| Crystal | Space group | Method | Refractive index at long wavelengths | Electronic permittivity | Refractive index at 589 nm | Birefringence at long wavelengths | Birefringence at 589 nm | Abbe number |
|---|---|---|---|---|---|---|---|---|
| C₁₇H₁₀F₅FeNO | P2₁, no. 4 | r²SCAN+rVV10 shifted to the HSE06 gap | 1.83 | 3.35 | 1.90 | 0.180 | 0.259 | 14 |